Simulation summary

RPBE//rev-vdW-DF2 run on dissociation of adsorbed N2O into adsorbed NO and N on Ru(0001) at an EtCp precoverage of 1.9 nm⁻², 1.59 nm² cell (remark: the clean surface's value is doubtful; the clean surface's cell may differ in width) finished: difference in gas-referenced transition-state energy between the covered and clean surfaces (covered − clean) = 0.19 eV
optB88-vdW//rev-vdW-DF2 run on ALD surface step MoO2Br2* + B* → MoO2Br* + BBr* on Mo(110) with 23.2 nm⁻² of preadsorbed B, 1.12 nm² cell (remark: the same calculation in rev-vdW-DF2 missed its lab check on clean surfaces' barriers; only an estimate, as no saddle converged; it binds differently on the clean surface) finished: difference in gas-referenced transition-state energy between the covered and clean surfaces (covered − clean) = 2.93 eV